## ZnS (R3m), +1.5% biaxial strain in the (0001) plane
HSE06 results
calculated lowest direct bandgap: 3.173 eV
strain energy: 4.223 meV/atom
average in-plane normal stress (+ tensile, − compressive): 2.215 GPa
experiment: unstrained ZnS (β, F-43m): band gap 3.54 eV (300 K)

## tetragonal Al3BN2P2 (No. 115), under an applied pressure of 4 GPa
PBE0-1/3 results
calculated lowest direct bandgap: 2.439 eV

## cubic KNa2Sb (No. 225)
GW (G0W0 from PBE) results
calculated lowest direct bandgap: 1.669 eV
experiment: band gap 1.0 eV

## Ga2AlPAs2 (I-4m2), at 2 GPa
B3PW91 results
calculated lowest direct bandgap: 2.625 eV

## rhombohedral ZnPbO3 (No. 148)
HISS results
calculated lowest direct bandgap: 2.174 eV

## orthorhombic LiLu2O3H (No. 71)
PBEsol+SOC results
calculated lowest direct bandgap: 3.252 eV

## orthorhombic RbBa2TaO5 (No. 71)
evGW0@PBEsol results
calculated lowest direct bandgap: 4.913 eV

## monoclinic Mg2CdO3 (No. 15), fixed Mg2ZnO3 cell
MVS results
calculated lowest direct bandgap: 3.319 eV

## tetragonal RuIn3 (No. 136)
optB88-vdW results
calculated lowest direct bandgap: 0.573 eV

## rhombohedral MgTiN2 (No. 166)
B3PW91 results
calculated lowest direct bandgap: 2.908 eV

## tetragonal NaAlS2 (No. 122)
DD-PBE0 results
calculated lowest direct bandgap: 5.576 eV

## tetragonal Ga2AlP2As (No. 119)
LDA results
calculated lowest direct bandgap: 1.376 eV

## InB3As4 (P-4m2)
HSE06 results
calculated lowest direct bandgap: 0.717 eV

## rhombohedral Y6MoO12 (No. 148), -3% uniaxial deformation along [11-20]
HSEsol results
calculated lowest direct bandgap: 3.678 eV

## orthorhombic ordered Sn0.5Si0.5HfO4 (No. 71)
GGA-PBEsol results
calculated lowest direct bandgap: 2.049 eV

## tetragonal ZnIn2SiN4 (No. 121)
HSE06 results
calculated lowest direct bandgap: 2.328 eV

## monoclinic KRbMg3GeP4 (No. 3), +2.4% uniaxial deformation along [001]
r²SCAN results
calculated lowest direct bandgap: 1.614 eV

## InAuI2 (C2/m), -0.5% uniaxial strain along [100]
B1WC results
calculated lowest direct bandgap: 1.855 eV

## trigonal Ca3S2Se (No. 164), -3.6% biaxial strain in (10-10), no Poisson relaxation
LDA results
calculated lowest direct bandgap: 2.594 eV

## HgGaBr4 (P-1), at 3 GPa
HSE06+D3(BJ) results
calculated lowest direct bandgap: 3.414 eV

## rhombohedral Sn2Pb3Se2Te3 (No. 160), -2.4% axial strain along [1-100] at fixed cross-section
PBEsol0 results
calculated lowest direct bandgap: 0.860 eV

## monoclinic HfPt3S3Se5 (No. 6)
HSE06+D3(BJ) results
calculated lowest direct bandgap: 1.125 eV

## monoclinic GeSi3C3Sn (No. 8), +1% biaxial strain in (010), no Poisson relaxation
HSE12s results
calculated lowest direct bandgap: 0.701 eV

## orthorhombic ordered BaPdTe0.75Se0.25 (No. 44), +1% (010) biaxial strain
HSE06 results
calculated lowest direct bandgap: 0.581 eV
strain energy: 2.406 meV/atom
average in-plane normal stress (+ tensile, − compressive): 1.333 GPa

## orthorhombic MgY2O4 (No. 74)
HSE06 results
calculated lowest direct bandgap: 5.212 eV
Voigt–Reuss–Hill shear modulus: 41.74 GPa
E_Hill: 113.4 GPa
ν (Hill average): 0.359
speed of sound (longitudinal, polycrystalline): 6.465 km s⁻¹
aggregate shear-wave velocity V_S: 3.034 km s⁻¹

## orthorhombic Si2CN4 (No. 41), +0.5% (001) biaxial strain
SCAN0 results
calculated lowest direct bandgap: 6.913 eV

## K2ScInO4 (P2/m)
r2SCANh results
calculated lowest direct bandgap: 4.627 eV

## tetragonal Cu3AsSe4 (No. 121), +0.8% uniaxial deformation along [001]
HISS results
remark: doubtful
calculated lowest direct bandgap: 0.968 eV
experiment: unstrained Cu3AsSe4 (I-42m): band gap 0.88 eV (298 K)

## triclinic Cs2Bi2O5 (No. 1), -2.25% uniaxial deformation along [100]
GW (G0W0 from PBEsol) results
calculated lowest direct bandgap: 2.803 eV

## foordite (SnNb2O6)
HSE06 results
calculated lowest direct bandgap: 2.803 eV

## Au2InGaTe4 (I-4), at 8 GPa
HSE06 results
calculated lowest direct bandgap: 0.640 eV

## LiO2Cl (Cmcm)
rVV10 results
calculated lowest direct bandgap: 2.829 eV